- (0001)-oriented α-Al2O3 with its surface hydroxylated to 15.3 bridging OH per nm², Al atom (bonded to 3 C, and to O of the surface) of intact adsorbed Al2Me6, coverage 0.73 per nm²: PBEsol ΔSCF on r2SCAN+rVV10 geometries (remark: its lab check passed, but had no case like this; partly dissociated, with a bond stretched by over 18%; its calibration, in a metal, may not carry over) Al 2p3/2 binding energy (referenced to the vacuum level of the adsorbate-free surface, calibrated to one measured line) 77.10 eV
- AlN(0001) with 0.75 F per top-layer Al atom, surface Al atom (bonded to 3 N, and to C of the adsorbate; 1.7 Å below the adsorbate-free surface's top heavy atom; one of 2 alike) beside intact adsorbed AlMe3, coverage 1.00 per nm²: HSE06 ΔSCF on r2SCAN+rVV10 geometries (remark: its lab check passed, but had no case like this; the slab has an unscreened polarization field; the slab's own field lowers the top's lines by roughly 0.55 eV against the substrate's; its calibration, in a metal, may not carry over; a bond of the surface opens) Al 2p3/2 binding energy (referenced to the vacuum level of the adsorbate-free surface, calibrated to one measured line) 79.92 eV
- bare Al(111), surface Al atom (bonded to 9 Al, and to Co of the adsorbate; 0.1 Å above the adsorbate-free surface's top heavy atom) beside the adsorbed product of the step CoCp2 → Co(C5H5)* + C5H5*, coverage 0.91 per nm²: RPBE ΔSCF on r2SCAN+rVV10 geometries (remark: its lab check passed, but had no case like this; the product may have lower forms) Al 2p3/2 core-level binding energy (CLBE, Fermi-level reference, aligned to one measured peak) 72.83 eV, aluminum 2p3/2 core-electron binding energy shift (ΔCEBE) from the same level in the substrate 0.19 eV